| formula | symmetry | system | method | CBM depth below vacuum [eV] |
|---|---|---|---|---|
| Cs3HF2 (001) surface | Immm, No. 71 | 6.4 Å slab | HSE06@PBE | 0.65 |